First-principles data

freestanding HfO2 membrane with (100) faces and 8 cation layers, derived from the tetragonal P42/nmc polymorph, +3% biaxially strained bare slab, indexed to a 3.6 × 3.6 × 5.2 Å cell
functional: HSE06 on r2SCAN+rVV10 geometries
remark: not checked against measurements
energy of the equally strained crystal that it was cut from relative to the bulk monoclinic (P21/c) phase without strain: 198.2 meV per cation

a free-standing (111) film of 5 cation layers cut from non-polar orthorhombic (Pbcn) Hf0.5Zr0.5O2, indexed on a 4.9 × 5.7 × 5.2 Å cell, Hf and Zr in alternate planes, at +3% biaxial strain, bare
functional: LDA on r2SCAN+rVV10 geometries
remark: not checked against measurements
energy of the equally strained crystal that it was cut from relative to the bulk monoclinic (P21/c) phase without strain: 285.0 meV per cation